* Rb3TcO4 (I-42m): hybrid DFT (HSE06) electron effective mass 1.45 m_e
* VCo5 (Cmmm), (100) surface, 8.7 Å film: DFT (r2SCAN) (remark: doubtful) magnetic moment 1.04 μB per atom
* Ta2Mn3Au (P63/mmc): AM05 computed band gap 0.00 eV
* Fe4Zn3, (001) film, ~10 Å slab cut parallel to {100} of the cubic parent structure, with Ag occupying the outermost Zn sites: hybrid DFT (HSE06) D(E) averaged from about 0.2 eV below to about 0.2 eV above EF 0.374 states/eV per atom, DOS spin polarization near EF -35.69 %, maximum site-projected spin moment 3.097 μB
* Sc3PdGa5 (P31m), neutral Ga interstitial, 27-atom supercell: r2SCAN+D3(BJ)-ATM D(E) averaged from about 0.4 eV below to about 0.4 eV above EF 0.343 states/eV per atom
* orthorhombic CsH2AsO4: DFT (r2SCAN) (remark: doubtful) directional harmonic mean hole mass ⟨1/mh*⟩⁻¹ 6.455 m_e
* Hf2Pt3Pd, (110) film, about 7 Å thick, with Au for the outermost Pd: v2-sregTM (remark: doubtful) D(E) averaged from about 0.2 eV below to about 0.2 eV above EF 0.492 states/eV per atom
* BaCaAsF (P4/nmm), (101) surface, 8.4 Å film: DFT (PBEsol) (remark: doubtful: the cells may differ in a second way, such as a distortion that only some of them made, so their differences needn't come from the stated change) E_vac − E_VBM 3.46 eV
* Mg2Cr2O7 (C2/m), (110) face, t_film = 9.9 Å: hybrid DFT (HSE06) E_vac − E_VBM 6.06 eV
* Cs2V5O13 (I4mm), neutral O vacancy (site 4 of 4), 40-site supercell, all Δμ = 0 relative to the elemental phases: DFT (PBEsol) defect formation energy 5.29 eV
* NaSmSe2 (R-3m), (11-20) face, t_film = 6.3 Å: DFT (PBEsol) D(E) averaged from about 0.2 eV below to about 0.2 eV above EF 2.286 states/eV per atom, DOS spin polarization near EF 98.27 %, maximum site-projected spin moment 5.432 μB
* Hf3TaNb2C6 (C2/m), (010) surface, 14.4 Å film: HSE12s computed band gap 0.00 eV
* KAs4O6Br (P6/mmm), Cd substituting for As, 1 in 12: SCAN computed largest spacing between adjacent energy levels near the Fermi level 3.393 eV, computed energy of the lowest unoccupied state relative to the highest occupied state 0.000 eV
* SrLa2Bi9 (P4/mmm), Mg substituting for Bi (site 2 of 4), 1 in 18: DFT (r2SCAN) D(E) averaged from about 0.4 eV below to about 0.4 eV above EF 0.494 states/eV per atom
* BaNiGa2 (R-3m), (10-10) face, t_film = 3.6 Å: hybrid DFT (HSE06) workfunction 3.30 eV
* MgScZr (P4/nmm), neutral O interstitial, 24-atom cell, from the pure elements: SevenNet-0 (machine-learned potential) defect formation energy -4.30 eV
* IrPdGe (P4/nmm), (100) face, t_film = 5.8 Å: WC D(E) averaged from about 0.2 eV below to about 0.2 eV above EF 0.751 states/eV per atom
* Zr2N2O (I4/mmm): hybrid DFT (HSE06) cell parameter a 3.999 Å, unit-cell edge length c 11.03 Å, ρ 4.264 g/cm3, average nearest-neighbor distance 2.036 Å, Zr–neighbour distance averaged over the 5 closest atoms 2.114 Å
* RuPtNiAl3 (P4mm), (110) face, t_film = 6.4 Å: DFT (r2SCAN) average nearest-neighbor distance 2.505 Å, separation of the film's two opposite outermost atomic planes 4.445 Å, shortest interatomic distance 2.379 Å
* Cs2NaTiF6 (Fm-3m), neutral F vacancy, 30-site supercell, all Δμ = 0 relative to the elemental phases: SevenNet-0 (machine-learned potential) defect formation energy 5.69 eV
* Zr2PdS4 (I41/amd), neutral Zr-on-Pd antisite, 28-atom cell: DFT (PBEsol) average outward displacement of the defect's nearest neighbors 0.064 Å, maximum atomic displacement in the host lattice 0.150 Å
* KBiSeTe (R3m), (11-20) surface, 10.9 Å film: DFT (PBEsol) surface energy per unit area 0.42 J/m^2
* Zr4Sb2AsP (P-3m1), neutral Zr vacancy (3-fold site), 32-atom cell, from the pure elements: DFT (LDA) (remark: doubtful: it includes the strain energy of another functional's geometry) defect formation energy 4.18 eV
* Co2PdNi (P-6m2), neutral Ni vacancy, 36-atom supercell: DFT (PBEsol) D(E) averaged from about 0.4 eV below to about 0.4 eV above EF 1.156 states/eV per atom, DOS spin polarization near EF -67.44 %, maximum site-projected spin moment 1.863 μB